Simulation summary

r2SCAN meta-GGA gives one impact of a neutral 4 eV Xe atom on bare (111) face of Pt (snapshot at maximum force on the projectile, 45° off normal, 0 K slab, initial line of flight 1.37 and 0.74 Å from two outermost-layer Pt atoms) (remark: not checked against measurements; one trajectory, not a mean) an E_pot relative to the resting slab plus the isolated projectile of 1.63 eV.